{"formula": "cubic BaSnO3", "sg": "Pm-3m", "case": "W substituting for Sn, 1 in 8", "xc": "r²SCAN", "lattice parameter a [Å]": 4.165, "⟨d⟩ from the doped site to its 6 NNs [Å]": 1.949, "change in cell volume per atom [%]": 2.510}
{"formula": "Mg4Ag3Ga", "sg": "P4/mmm", "xc": "r²SCAN", "lattice parameter a [Å]": 3.335, "cell parameter along the c axis [Å]": 13.06, "mass per unit volume [g/cm^3]": 5.611, "average nearest-neighbor distance [Å]": 2.865, "avg. distance from Ga to its 8 NNs [Å]": 2.881}
{"formula": "ordered In₀.₈₇₅Ga₀.₁₂₅Te₀.₃₇₅Se₀.₆₂₅", "sg": "P3m1, trigonal", "case": "As on the Se site (As_{Se}) (site 2 of 5), site fraction 1/15", "xc": "r²SCAN+D3(BJ)", "lattice parameter a [Å]": 4.117, "cell parameter along the c axis [Å]": 33.99, "⟨d⟩ from the doped site to its 3 NNs [Å]": 2.602, "change in cell volume per atom [%]": -0.425}
{"formula": "Ga₃Al₂N₂As₃", "sg": "Cm, monoclinic", "case": "Hg on the Al site (Hg_{Al}) (next to 2 N), site fraction 1/8", "xc": "GGA-PBEsol", "lattice parameter a [Å]": 19.11, "b lattice parameter [Å]": 3.624, "cell parameter along the c axis [Å]": 5.226, "⟨d⟩ from the doped site to its 2 NNs [Å]": 2.462, "change in cell volume per atom [%]": 1.606}
{"formula": "MnRhCoGa", "sg": "F4̄3m, cubic", "xc": "GGA-PBEsol", "lattice parameter a [Å]": 5.821}
{"formula": "Pb₂CdS₃", "sg": "P3̄m1, trigonal", "case": "Br on the S site (Br_{S}) (next to 3 Cd and 3 Pb), site fraction 1/27", "xc": "r²SCAN", "lattice parameter a [Å]": 4.095, "cell parameter along the c axis [Å]": 10.17, "⟨d⟩ from the doped site to its 6 NNs [Å]": 3.071, "change in cell volume per atom [%]": 0.911}
{"formula": "Ta₂AuAl", "sg": "Immm, orthorhombic", "case": "Pt on the Au site (Pt_{Au}), site fraction 1/9", "xc": "r²SCAN", "lattice parameter a [Å]": 3.999, "b lattice parameter [Å]": 3.804, "cell parameter along the c axis [Å]": 8.784, "⟨d⟩ from the doped site to its 12 NNs [Å]": 2.856, "change in cell volume per atom [%]": -0.341}
{"formula": "CuHg2GaS4", "sg": "I-4", "xc": "r²SCAN", "lattice parameter a [Å]": 5.663, "cell parameter along the c axis [Å]": 10.97}
{"formula": "ordered TiTa₀.₅Nb₀.₅O₄", "sg": "Cm, monoclinic", "case": "Cl on the O site (Cl_{O}) (site 1 of 8), site fraction 1/32", "xc": "r²SCAN", "lattice parameter a [Å]": 12.28, "b lattice parameter [Å]": 3.910, "cell parameter along the c axis [Å]": 6.603, "change in cell volume per atom [%]": -0.250}
{"formula": "AgAlSe₂O₈", "sg": "C2/m, monoclinic", "case": "S on the Se site (S_{Se}), site fraction 1/8", "xc": "r²SCAN", "lattice parameter a [Å]": 8.071, "b lattice parameter [Å]": 5.283, "cell parameter along the c axis [Å]": 7.245, "⟨d⟩ from the doped site to its 4 NNs [Å]": 1.480, "change in cell volume per atom [%]": -0.836}
{"formula": "CdPdPt₂O₆", "sg": "Cmmm, orthorhombic", "case": "Al on the Cd site (Al_{Cd}), site fraction 1/4", "xc": "r²SCAN", "lattice parameter a [Å]": 7.125, "b lattice parameter [Å]": 10.08, "cell parameter along the c axis [Å]": 3.213, "⟨d⟩ from the doped site to its 8 NNs [Å]": 2.207, "change in cell volume per atom [%]": -1.303}
{"formula": "SnPtS₃Se", "sg": "Cm, monoclinic", "case": "P on the Se site (P_{Se}) (next to 3 Sn), site fraction 1/6", "xc": "r²SCAN+D3(BJ)", "lattice parameter a [Å]": 12.88, "b lattice parameter [Å]": 3.667, "cell parameter along the c axis [Å]": 12.57, "⟨d⟩ from the doped site to its 3 NNs [Å]": 2.562, "change in cell volume per atom [%]": -3.096}
{"formula": "Pb₇S₂Se₅", "sg": "C2/m, monoclinic", "xc": "r²SCAN", "lattice parameter a [Å]": 7.495, "b lattice parameter [Å]": 4.326, "cell parameter along the c axis [Å]": 24.85}
{"formula": "ScBi₂InO₆", "sg": "R3, rhombohedral", "case": "Cd on the Sc site (Cd_{Sc}), 25% Cd doping", "xc": "r²SCAN", "lattice parameter a [Å]": 5.813, "cell parameter along the c axis [Å]": 14.55, "⟨d⟩ from the doped site to its 6 NNs [Å]": 2.311, "change in cell volume per atom [%]": 0.385}
{"formula": "potassium hydrosulfide", "sg": "Cc, monoclinic", "xc": "GGA-PBEsol", "lattice parameter a [Å]": 6.555, "b lattice parameter [Å]": 6.656, "cell parameter along the c axis [Å]": 8.448, "mass per unit volume [g/cm^3]": 1.300, "average nearest-neighbor distance [Å]": 1.954, "average distance from S to the nearest atom [Å]": 1.356, "expt.": "KHS (R-3m): density 1.69 g/cm³"}
{"formula": "ordered Ba₀.₈Ca₀.₂Te", "sg": "R3̄m, rhombohedral", "xc": "HSE", "lattice parameter a [Å]": 4.884, "cell parameter along the c axis [Å]": 59.94, "mass per unit volume [g/cm^3]": 4.937, "average nearest-neighbor distance [Å]": 3.437, "smallest interatomic separation [Å]": 3.294}
{"formula": "TiVPtSe₆", "sg": "Cm, monoclinic", "xc": "rVV10", "lattice parameter a [Å]": 13.60, "b lattice parameter [Å]": 3.609, "cell parameter along the c axis [Å]": 8.481, "mass per unit volume [g/cm^3]": 6.388, "average nearest-neighbor distance [Å]": 2.510, "cell angle beta (conventional cell) [°]": 106.5}
{"formula": "La2AgAl7", "sg": "P-4m2", "case": "Sn substituting for Al (site 2 of 5), 1 in 28", "xc": "r²SCAN", "lattice parameter a [Å]": 4.393, "cell parameter along the c axis [Å]": 11.07, "⟨d⟩ from the doped site to its 4 NNs [Å]": 2.747, "change in cell volume per atom [%]": 1.046}
{"formula": "Cr23C6", "sg": "Fm-3m", "case": "Al substituting for Cr (4-fold site), 1 in 23", "xc": "r²SCAN", "lattice parameter a [Å]": 10.52, "⟨d⟩ from the doped site to its 4 NNs [Å]": 2.605, "change in cell volume per atom [%]": 1.115}
{"formula": "NbIr₃", "sg": "Pm3̄m, cubic", "case": "Hf on the Ir site (Hf_{Ir}), site fraction 1/24", "xc": "r²SCAN", "lattice parameter a [Å]": 3.919, "⟨d⟩ from the doped site to its 12 NNs [Å]": 2.820, "change in cell volume per atom [%]": 1.490}
{"formula": "BeZn7Te8", "sg": "Amm2", "xc": "r²SCAN", "lattice parameter a [Å]": 8.571, "b lattice parameter [Å]": 8.571, "cell parameter along the c axis [Å]": 12.10}
{"formula": "Ti₂Nb₂C₃N", "sg": "R3̄m, rhombohedral", "xc": "r²SCAN", "lattice parameter a [Å]": 3.102, "cell parameter along the c axis [Å]": 30.40, "mass per unit volume [g/cm^3]": 6.519, "average nearest-neighbor distance [Å]": 2.182, "smallest interatomic separation [Å]": 2.153}
{"formula": "corundum-type In2O3", "sg": "R-3c", "case": "Li substituting for In, 25% Li", "xc": "r²SCAN", "lattice parameter a [Å]": 5.465, "cell parameter along the c axis [Å]": 14.35, "⟨d⟩ from the doped site to its 6 NNs [Å]": 2.206, "change in cell volume per atom [%]": -2.989}
{"formula": "Ti₂MoC₂Si", "sg": "P6₃mc, hexagonal", "case": "Al on the Ti site (Al_{Ti}) (3-fold site), site fraction 1/16", "xc": "r²SCAN", "lattice parameter a [Å]": 3.067, "cell parameter along the c axis [Å]": 17.44, "⟨d⟩ from the doped site to its 3 NNs [Å]": 2.047, "change in cell volume per atom [%]": -0.035}
{"formula": "ordered Hg₀.₅Zn₀.₅S", "sg": "Pmc2₁, orthorhombic", "xc": "r²SCAN", "lattice parameter a [Å]": 3.951, "b lattice parameter [Å]": 6.954, "cell parameter along the c axis [Å]": 6.565}
{"formula": "Rh5Ge7", "sg": "I4mm", "case": "Pb substituting for Ge (site 1 of 3), 1 in 21", "xc": "r²SCAN", "lattice parameter a [Å]": 7.996, "cell parameter along the c axis [Å]": 6.174, "⟨d⟩ from the doped site to its 5 NNs [Å]": 2.695, "change in cell volume per atom [%]": 1.521}
{"formula": "TiMo3S5Se3", "sg": "P3m1", "case": "P substituting for Se (site 3 of 3), 1 in 9", "xc": "r²SCAN+D3(BJ)", "lattice parameter a [Å]": 3.257, "cell parameter along the c axis [Å]": 24.73, "⟨d⟩ from the doped site to its 3 NNs [Å]": 2.411, "change in cell volume per atom [%]": -0.883}
{"formula": "TiNb₂C₂", "sg": "C2/c, monoclinic", "xc": "r²SCAN", "lattice parameter a [Å]": 5.371, "b lattice parameter [Å]": 9.432, "cell parameter along the c axis [Å]": 5.377}
{"formula": "rock salt gallium telluride", "sg": "Fm3̄m, cubic", "xc": "GGA-PBEsol", "lattice parameter a [Å]": 5.799}
{"formula": "Cs₂PdH₂", "sg": "I4/mmm, tetragonal", "case": "Ba on the Cs site (Ba_{Cs}), site fraction 1/10", "xc": "r²SCAN", "lattice parameter a [Å]": 4.462, "cell parameter along the c axis [Å]": 13.33, "⟨d⟩ from the doped site to its 5 NNs [Å]": 2.909, "change in cell volume per atom [%]": -1.744}
{"formula": "In₅Ga₂P₃Sb₄", "sg": "Cm, monoclinic", "case": "Hg on the In site (Hg_{In}) (site 3 of 5), site fraction 1/15", "xc": "r²SCAN", "lattice parameter a [Å]": 7.495, "b lattice parameter [Å]": 4.331, "cell parameter along the c axis [Å]": 25.40, "⟨d⟩ from the doped site to its 4 NNs [Å]": 2.739, "change in cell volume per atom [%]": -0.392}
{"formula": "ordered CdS₀.₅Te₀.₅", "sg": "P3m1, trigonal", "case": "As on the S site (As_{S}) (site 2 of 3), site fraction 1/9", "xc": "r²SCAN", "lattice parameter a [Å]": 4.389, "cell parameter along the c axis [Å]": 21.70, "⟨d⟩ from the doped site to its 4 NNs [Å]": 2.597, "change in cell volume per atom [%]": -0.047}